Compound	Symmetry	Case	Method	Remark	Result
TiO2	P42/mnm	rutile-type structure, in tension along [001], other stresses relaxed	r2SCAN	past the first instability in r2SCAN	lateral strain in the [100] direction at 1% elongation -0.3 %; lateral strain in the [100] direction at 2.5% elongation -0.9 %; lateral strain in the [100] direction at 5% elongation -1.7 %; lateral strain in the [100] direction at 7.5% elongation -2.5 %; lateral strain in the [100] direction at 10% elongation -3.2 %; lateral strain in the [100] direction at 12.5% elongation -3.9 %
InP	F-43m, cubic	ordered As-for-P substitution (1 per 8 P sites), electrically neutral F-43m cell of In$_{8}$P$_{7}$As, tensile test along [111], fully relaxed apart from the imposed strain	r2SCAN	-	lateral strain in the [1-10] direction at 1% elongation -0.2 %; lateral strain in the [1-10] direction at 2.5% elongation -0.5 %; lateral strain in the [1-10] direction at 5% elongation -1.0 %; lateral strain in the [1-10] direction at 7.5% elongation -1.4 %; lateral strain in the [1-10] direction at 10% elongation -1.7 %; lateral strain in the [1-10] direction at 12.5% elongation -1.9 %
Al$_{3}$Nb	I4/mmm, tetragonal	D0_22, constant P = 4 GPa, tension ∥ [100], other stress components relaxed, stress and strain relative to the hydrostatically compressed cell	r2SCAN	-	transverse strain perpendicular to the loading direction and to [010] at 1% tensile strain -0.1 %; transverse strain perpendicular to the loading direction and to [010] at 2.5% tensile strain -0.3 %; transverse strain perpendicular to the loading direction and to [010] at 5% tensile strain -0.4 %; transverse strain perpendicular to the loading direction and to [010] at 7.5% tensile strain -0.5 %; transverse strain perpendicular to the loading direction and to [010] at 10% tensile strain -0.6 %; transverse strain perpendicular to the loading direction and to [010] at 12.5% tensile strain -0.5 %
W	Im-3m	ordered alloy with In on 1 of 16 W sites, neutral W15In cell of symmetry Pm-3m, in tension along [100], other stresses relaxed	r2SCAN	-	transverse strain perpendicular to the loading direction and to [010] at 1% tensile strain -0.3 %; transverse strain perpendicular to the loading direction and to [010] at 2.5% tensile strain -0.7 %; transverse strain perpendicular to the loading direction and to [010] at 5% tensile strain -1.4 %; transverse strain perpendicular to the loading direction and to [010] at 7.5% tensile strain -2.2 %; transverse strain perpendicular to the loading direction and to [010] at 10% tensile strain -3.0 %; transverse strain perpendicular to the loading direction and to [010] at 12.5% tensile strain -3.9 %
CdSe	P6$_{3}$mc, hexagonal	wurtzite phase, under uniaxial tensile stress in the [2-1-10] direction	r2SCAN	-	transverse strain perpendicular to the loading direction and to [0001] at 23.1% tensile strain -16.7 %
SiO$_{2}$	P4$_{1}$2$_{1}$2, tetragonal	α-cristobalite, uniaxial tension along [110], other stresses relaxed	r2SCAN	past the first instability in r2SCAN	transverse strain perpendicular to the loading direction and to [001] at 7.5% tensile strain 0.3 %; transverse strain perpendicular to the loading direction and to [001] at 10% tensile strain 0.8 %; transverse strain perpendicular to the loading direction and to [001] at 12.5% tensile strain 1.3 %; transverse strain perpendicular to the loading direction and to [001] at 13.1% tensile strain 1.6 %; transverse strain perpendicular to the loading direction and to [001] at 13.8% tensile strain 1.8 %; transverse strain perpendicular to the loading direction and to [001] at 14.4% tensile strain 1.7 %
Cu	Fm-3m, cubic	ordered Ca-for-Cu substitution (1 per 16 Cu sites), Cu$_{15}$Ca, no net charge, symmetry Im-3m, stretched along [110], other stresses zero	r2SCAN	-	transverse strain perpendicular to the loading direction and to [001] at 7.5% tensile strain 1.7 %; transverse strain perpendicular to the loading direction and to [001] at 10% tensile strain 2.9 %
NbN	Fm-3m, cubic	relaxed [100] tensile loading at a fixed hydrostatic pressure of 4 GPa, with the pressurized crystal as the stress and strain reference	r2SCAN	in r2SCAN the structure is unstable, or nearly so, even before it's strained	lateral strain in the [010] direction at 15% elongation -2.4 %; lateral strain in the [010] direction at 17.5% elongation -2.8 %
HfB$_{2}$	P6/mmm, hexagonal	AlB$_{2}$ structure, under uniaxial tensile stress along [10-10]	r2SCAN	-	lateral strain in the [-12-10] direction at 1% elongation 0.0 %; lateral strain in the [-12-10] direction at 2.5% elongation -0.1 %; lateral strain in the [-12-10] direction at 5% elongation -0.3 %; lateral strain in the [-12-10] direction at 7.5% elongation -0.5 %; lateral strain in the [-12-10] direction at 10% elongation -0.8 %; lateral strain in the [-12-10] direction at 11.3% elongation -0.9 %
Re	P6$_{3}$/mmc, hexagonal	tensile loading in the [0001] direction, uniaxial stress state	r2SCAN	in r2SCAN the structure is unstable, or nearly so, even before it's strained	transverse strain perpendicular to the loading direction and to [2-1-10] at 15% tensile strain -2.6 %; transverse strain perpendicular to the loading direction and to [2-1-10] at 17.5% tensile strain -2.9 %; transverse strain perpendicular to the loading direction and to [2-1-10] at 20% tensile strain -3.2 %; transverse strain perpendicular to the loading direction and to [2-1-10] at 22.5% tensile strain -3.5 %; transverse strain perpendicular to the loading direction and to [2-1-10] at 25% tensile strain -3.8 %
ZrO$_{2}$	Pca2$_{1}$, orthorhombic	polar orthorhombic structure with a > c > b, pulled along [100], all other stress components relaxed to zero	r2SCAN	-	transverse strain perpendicular to the loading direction and to [010] at 5.6% tensile strain -0.2 %; transverse strain perpendicular to the loading direction and to [010] at 6.2% tensile strain 2.2 %; transverse strain perpendicular to the loading direction and to [010] at 7.5% tensile strain 2.4 %
VN	Fm-3m	in tension along [100], other stresses relaxed	r2SCAN	in r2SCAN the structure is unstable, or nearly so, even before it's strained; run without spin, though a magnetic state lies lower at the highest stress	transverse strain perpendicular to the loading direction and to [010] at 15% tensile strain -2.5 %; transverse strain perpendicular to the loading direction and to [010] at 17.5% tensile strain -2.8 %; transverse strain perpendicular to the loading direction and to [010] at 20% tensile strain -3.1 %
CdTe	F-43m, cubic	under [100] uniaxial compressive stress	r2SCAN	-	lateral strain normal to both the load axis and [010] at 12% axial compression 5.1 %; lateral strain normal to both the load axis and [010] at 14% axial compression 6.0 %; lateral strain normal to both the load axis and [010] at 16% axial compression 6.9 %; lateral strain normal to both the load axis and [010] at 18% axial compression 7.8 %; lateral strain normal to both the load axis and [010] at 20% axial compression 8.6 %; lateral strain normal to both the load axis and [010] at 22% axial compression 9.5 %
Al$_{3}$Ta	I4/mmm, tetragonal	D022 lattice held at a constant hydrostatic tension of 2 GPa and strained in tension along [100], other stresses relaxed, stress and strain counted from the hydrostatically loaded state	r2SCAN	-	lateral strain in the [010] direction at 1% elongation -0.3 %; lateral strain in the [010] direction at 2.5% elongation -0.8 %; lateral strain in the [010] direction at 5% elongation -1.6 %; lateral strain in the [010] direction at 7.5% elongation -2.3 %; lateral strain in the [010] direction at 10% elongation -3.2 %; lateral strain in the [010] direction at 12.5% elongation -4.3 %
Mo$_{2}$C	Pbcn, orthorhombic	ζ-Fe$_{2}$N structure type, a < c < b setting, uniaxial tensile stress along [010] with all other stress components relaxed to zero	r2SCAN	-	transverse strain perpendicular to the loading direction and to [100] at 1% tensile strain -0.2 %; transverse strain perpendicular to the loading direction and to [100] at 2.5% tensile strain -0.4 %; transverse strain perpendicular to the loading direction and to [100] at 5% tensile strain -0.8 %; transverse strain perpendicular to the loading direction and to [100] at 7.5% tensile strain -1.2 %; transverse strain perpendicular to the loading direction and to [100] at 10% tensile strain -1.7 %
ZrC	Fm-3m, cubic	tensile loading in the [111] direction, uniaxial stress state	r2SCAN	-	lateral strain in the [1-10] direction at 15% elongation -2.1 %
WC	P-6m2, hexagonal	WC structure, under uniaxial compressive stress along [2-1-10]	r2SCAN	-	lateral strain normal to both the load axis and [0001] at 12% axial compression 3.2 %; lateral strain normal to both the load axis and [0001] at 14% axial compression 3.6 %; lateral strain normal to both the load axis and [0001] at 16% axial compression 4.2 %; lateral strain normal to both the load axis and [0001] at 18% axial compression 4.8 %; lateral strain normal to both the load axis and [0001] at 20% axial compression 5.7 %
PdCu	Pm-3m, cubic	tensile loading in the [111] direction, uniaxial stress state	r2SCAN	-	lateral strain in the [1-10] direction at 1% elongation -0.3 %; lateral strain in the [1-10] direction at 2.5% elongation -0.7 %; lateral strain in the [1-10] direction at 5% elongation -1.3 %; lateral strain in the [1-10] direction at 7.5% elongation -1.9 %
BAs	F-43m	under a constant hydrostatic tension of 2 GPa, in tension along [100], other stresses relaxed, stress and strain counted from the hydrostatic state	r2SCAN	-	transverse strain perpendicular to the loading direction and to [010] at 30% tensile strain -0.4 %; transverse strain perpendicular to the loading direction and to [010] at 32.5% tensile strain -0.4 %; transverse strain perpendicular to the loading direction and to [010] at 35% tensile strain -0.3 %; transverse strain perpendicular to the loading direction and to [010] at 37.5% tensile strain -0.4 %
AlSb	F-43m, cubic	tensile loading in the [110] direction, uniaxial stress state	r2SCAN	-	transverse strain perpendicular to the loading direction and to [001] at 30% tensile strain -0.5 %
Pt	Fm-3m, cubic	tensile loading in the [100] direction, uniaxial stress state	r2SCAN	a lower, probably false magnetic state was set aside; past the first instability in r2SCAN	lateral strain in the [010] direction at 7.5% elongation -2.7 %; lateral strain in the [010] direction at 10% elongation -3.3 %; lateral strain in the [010] direction at 12.5% elongation -3.9 %; lateral strain in the [010] direction at 15% elongation -4.4 %; lateral strain in the [010] direction at 17.5% elongation -4.8 %; lateral strain in the [010] direction at 20% elongation -5.2 %
AlMo$_{3}$	Pm-3n, cubic	Cr$_{3}$Si structure, under uniaxial tensile stress along [100]	r2SCAN	-	lateral strain in the [010] direction at 15% elongation -2.5 %; lateral strain in the [010] direction at 17.5% elongation -2.9 %
Rh$_{2}$Si	Pnma, orthorhombic	Co$_{2}$Si prototype, b < a < c setting, [100] tensile loading, other stresses relaxed to zero	r2SCAN	-	lateral strain in the [010] direction at 15% elongation -4.7 %; lateral strain in the [010] direction at 17.5% elongation -5.4 %; lateral strain in the [010] direction at 18.8% elongation -5.7 %; lateral strain in the [010] direction at 20% elongation -5.9 %; lateral strain in the [010] direction at 22.5% elongation -6.3 %
Al$_{3}$Ti	I4/mmm, tetragonal	D0₂₂, [110] uniaxial-stress tension (transverse and shear stresses zero)	r2SCAN	run without spin, though a magnetic state lies lower at the highest stress	transverse strain perpendicular to the loading direction and to [001] at 1% tensile strain 0.0 %; transverse strain perpendicular to the loading direction and to [001] at 2.5% tensile strain 0.0 %; transverse strain perpendicular to the loading direction and to [001] at 5% tensile strain 0.0 %; transverse strain perpendicular to the loading direction and to [001] at 7.5% tensile strain -0.1 %; transverse strain perpendicular to the loading direction and to [001] at 10% tensile strain -0.1 %; transverse strain perpendicular to the loading direction and to [001] at 12.5% tensile strain -0.1 %